DFT results

formula, space group, system, theory, remark, formation energy relative to that of off-center Ti on Co's site [eV], ΔE_f relative to the most stable Ti site (Co-rich limit set by E_f = 0 for a native defect) [eV], ΔE_f relative to the most stable Ti site (Si-rich limit set by E_f = 0 for a native defect) [eV], "defect formation energy relative to the lowest-energy Ti site, with chemical potentials halfway between their extremes [eV]"
cobalt disilicide (CoSi2), #225, "vacancy–titanium defect pair (V(Co)–Ti(i)), in a hole beside the vacant site", r²SCAN, not checked against measurements; probably only metastable against splitting into two defects, -1.06, 1.64, 0.70, 1.17